When the (001) surface of Mg5YAg6 [P2/m] (14.2 Å film) is calculated with GGA-PBEsol, the electronic DOS in a window of about ±0.2 eV centered on the Fermi energy is 0.415 states/eV per atom. When a slab cut parallel to the (001) plane of yttrium manganese germanide (YMnGe) (film thickness ~14 Å, plane indexed on the ordered lattice) is calculated with LDA (VWN), the electronic DOS in a window of about ±0.2 eV centered on the Fermi energy is 0.637 states/eV per atom, the spin polarization near the Fermi level is -43.60 % and the maximum local spin moment is 1.962 Bohr magnetons.